Simulation summary

Compound & System & Functional & Remark & out-of-plane IR intensity per cell [km/mol] \\
\hline
Q³ α-cristobalite SiO$_{2}$(101) surface (4.9 SiOH nm⁻²) & band of the bend of CH bonded to two C and Hf (mixed with the C-C stretch of CH bonded to two C and Hf; the 3rd highest in wavenumber of 6 such; 4 modes per cell) at the reacting site after the step O-H* + HfCp2Me2 → O-Hf(C5H5)2Me* + CH4, slab model with a cell area of 1.6 nm² & rev-vdW-DF2 & not checked against measurements; the product may have lower forms & 6.2 \\